Calculated properties

We ran rev-vdW-DF2 on Ir(CH2CHCH2)3 on the mixed aluminum/iridium-terminated IrAl (110) surface (remark: this method missed its lab check) and found that its chemisorption or physisorption energy (negative if bound) is -0.73 eV and its formation energy (reference species: Ir(s), CH4(g), H2(g)) is 10.03 eV.
We ran r2SCAN+rVV10 on a surface O atom (bonded to 2 Si; 2.8 Å below the adsorbate-free surface's top heavy atom) beside reacted RuO4 (turned into CH3O4Ru (with CH3 from the slab, on Si)) on amorphous SiO2 with 4.1 Si-CH3 per nm² (coverage 0.69 per nm²) (remark: one small patch, and a learned potential made the glass; other products may be lower) and found that its r(O-Si) is 1.61 Å.
We ran scalar-relativistic r2SCAN on an isolated system of one neutral tantalum atom and one neutral iridium atom (lowest-lying state found, measured from the free-atom dissociation limit) (remark: not checked against measurements; lacks spin-orbit coupling, which matters here) and found that its E_int at R = 1.1 Å is 165.0 eV, its E_int at R = 1.2 Å is 98.30 eV, its E_int at R = 1.3 Å is 57.40 eV, its E_int at R = 1.4 Å is 31.91 eV, its E_int at R = 1.5 Å is 16.11 eV and its E_int at R = 1.6 Å is 6.414 eV.
We ran PW6B95-D3(BJ)//ωB97X-D3(BJ) on the reactant adduct of the vapor-phase abstraction step Zn(C2H5)2 + OH → Zn(CH3CH)(C2H5) + H2O (spin multiplicity 2) (remark: not checked against measurements) and found that its H_rel (298 K, separated reactants as zero) is -172.0 kJ mol⁻¹.
When Cr on the Hf site in HZO (HfZrO4) in P2_1 (ordered phase of the alloy) is calculated with r2SCAN with HSE06 band edges (remark: less sure for a partly filled d or f shell; the host's gap may be too narrow; this method missed its lab check), the ε(2+/+) − Ev is 0.88 eV, the Ec − ε(2+/+) is 4.83 eV, the ε(+/0) − Ev is 1.47 eV, the Ec − ε(+/0) is 4.24 eV, the ε(0/-) − Ev is 2.01 eV and the Ec − ε(0/-) is 3.69 eV.
When an isolated Zr adatom on Mo(110) is calculated with transition-state theory on RPBE with r2SCAN+rVV10's prefactor (remark: the same calculation in r2SCAN+rVV10 missed its lab check on barriers), the adatom hop rate per path along the easy diffusion direction at 25 °C is 4.3e+07 s⁻¹, the adatom hop rate per path along the easy diffusion direction at 100 °C is 3.6e+08 s⁻¹, the adatom hop rate per path along the easy diffusion direction at 250 °C is 4.1e+09 s⁻¹ and the adatom hop rate per path along the easy diffusion direction at 400 °C is 1.6e+10 s⁻¹.
We ran LAK on r2SCAN geometries on 4H-SiC (P63mc) doped with gallium to 1.3×10²¹ cm⁻³ (2.78% of the silicon sites) (uncharged dopants in a regular array, each on a hexagonal site next to 4 carbon atoms, r2SCAN lattice as before doping, 3m symmetry at the dopant, SOC ignored) (remark: not checked against measurements; another form is close in energy, and other methods may prefer it; the mass is rough, as the band is strongly mixed) and found that its zone-folding-corrected Fermi velocity ratio vF(doped)/vF(undoped band) is 0.92.
We ran r2SCAN meta-GGA on a Zn atom (bonded to 4 O; 2.48 Å from the defect) at interstitial H (charge -1; as a hydroxyl; nearest metals Zn at 2.4 Å, Zn at 2.5 Å, In at 2.7 Å, In at 2.8 Å and Ga at 3.2 Å) in amorphous InGaZnO4 (cooled at 270 K/ps) (remark: not checked against measurements; a learned potential made the glass; metals trap two of the electrons, and in HSE06 such forms are almost never as stable as charge +1; without the cell's charged background, about 0.2 eV higher per unit of positive charge; with the core hole its sign may differ) and found that its Zn 1s binding energy shift in the initial-state approximation, relative to the Zn mean in the pristine film is 0.11 eV and its change in the atom's initial-state Zn 1s binding energy on introducing the defect is 0.02 eV.
We ran r2SCAN with half a core hole on an O atom (neighbours Ga at 1.84 Å (which has 4 O), Zn at 1.99 Å (4 O), Zn at 2.02 Å (4 O)) in amorphous mixed oxide of indium, gallium and zinc in the atomic proportions 1:1:4 (pristine, quenched model 1, 1 eV broadening, energies calibrated against the measured ZnO peak) (remark: such values missed their lab check; a learned potential made the glass) and found that its oxygen K-edge photoabsorption onset (defined by σ reaching 0.25 Mb) is 531.74 eV, its E_centroid (O K-edge XAS, 528–548 eV) is 538.98 eV, its energy of the 1st of 4 peaks in the oxygen K-edge X-ray absorption spectrum is 534.3 eV, its O K-edge XAS peak position (peak 2 of 4) is 536.9 eV, its hν at O K-edge XAS peak 3 of 4 is 538.9 eV and its energy of the 4th of 4 peaks in the oxygen K-edge X-ray absorption spectrum is 542.8 eV.
We ran HSE06 on r2SCAN geometries on a Zn atom (bonded to 4 O; 3.01 Å from the defect) at interstitial H (charge -1; as a hydroxyl; nearest metals Zn at 2.4 Å, Zn at 2.4 Å, Zn at 2.6 Å, Zn at 2.8 Å and Zn at 2.9 Å) in amorphous indium zinc oxide with an atomic In:Zn ratio of 1:5 (remark: such values missed their lab check; a learned potential made the glass; it may ionize in a larger cell; metals trap two of the electrons, and in HSE06 such forms are almost never as stable as charge +1; includes a lasting rearrangement of the glass) and found that its ⁶⁷Zn quadrupolar coupling constant C_Q is 9.1 MHz.
When (Mg, W) co-doped SrTiO3 perovskite (1 Mg and 1 W on Ti sites per 4 f.u.) (lowest arrangement found, stress-free, space group P-1, pseudocubic axes a ≤ b ≤ c, single domain at 0 K and fixed strain) is calculated with r2SCAN+rVV10 with PBEsol's Born charges and ε∞ (remark: this method missed its lab check; its symmetry isn't settled; omits the quantum motion that keeps real SrTiO3 non-polar), the effective dielectric constant along the a axis over a ±1 MV/cm field range is 105, the electric-field-induced polarisation in the a direction at 1 MV/cm is 9.18 μC cm⁻² and the energy-storage density W at E = 1 MV/cm (E ∥ a) is 3.72 J/cm³.
When Zn on the Ga site in beta-gallium oxide (Wyckoff position 4i, 4-fold coordinated by O at 1.85 Å on average, Δμi = 0 for all elements (elemental references)) is calculated with rev-vdW-DF2 with HSE06 band edges (remark: not checked against measurements), the formation energy for EF in the middle of the band gap is 2.41 eV and the energetically most favorable charge state, Fermi level halfway between VBM and CBM is -1 e.
When H_i in a-In-Ga-O (In:Ga = 1:2) (S7 (180-atom structural model)) is calculated with HSE06 + transition-state theory with r2SCAN prefactors (remark: a learned potential made the glass; the activation energy is too high, to judge by measurements), the activation energy of the defect's diffusivity at charge +1, 100 to 400 °C is 1.26 eV and the log10 of the diffusion pre-exponential factor D0 in cm²/s, charge state +1, 100 to 400 °C is -1.9.
We ran r2SCAN + transition-state theory on H_i in a-Ga-Zn-O (Ga:Zn = 2:1) (S6 (168-atom structural model)) (remark: a learned potential made the glass; the activation energy is too high, to judge by measurements) and found that its base-10 logarithm of the defect diffusivity in cm²/s at 100 °C, Fermi energy at the conduction band edge, with trapping at charge -1 is -18.4, its base-10 logarithm of the defect diffusivity in cm²/s at 200 °C, Fermi energy at the conduction band edge, with trapping at charge -1 is -14.8, its base-10 logarithm of the defect diffusivity in cm²/s at 300 °C, Fermi energy at the conduction band edge, with trapping at charge -1 is -12.4 and its base-10 logarithm of the defect diffusivity in cm²/s at 400 °C, Fermi energy at the conduction band edge, with trapping at charge -1 is -10.7.
We ran ωB97M-V//ωB97X-D3(BJ) on the gas-phase dissociative ionization e⁻ + 1,3-C4F6 → CF2CFCCF2⁺ + F + 2 e⁻ (parent molecule: hexafluoro-1,3-butadiene) and found that its thermodynamic threshold (T = 0 K) is 12.92 eV.
When hydrogen interstitial defect in amorphous In-Ga-Zn oxide of metal composition In:Ga:Zn = 2:3:1 (S1 (174-atom structural model)) is calculated with r2SCAN meta-GGA (remark: a learned potential made the glass; not checked against measurements), the site-averaged energy over all O sites above the lowest-energy form found, q = +1 is 0.87 eV and the site-to-site energy standard deviation over all O sites, charge +1 is 0.42 eV.